First-principles data

Compound	Symmetry	System	lab value	Theory	Remark	Result
ordered Ba₀.₅Ca₀.₅Au	Fm-3m	(110) surface plane, 10.7 Å thick film	-	MS0	doubtful: it includes the strain energy of another functional's geometry	surface energy 0.4 J/m²
AgAlSe2	P42/m	(101) surface, 17.2 Å film	bulk AgAlSe2 (chalcopyrite, I-42d): band gap 2.55 eV	DFT (r2SCAN)	-	calculated band gap 2.8 eV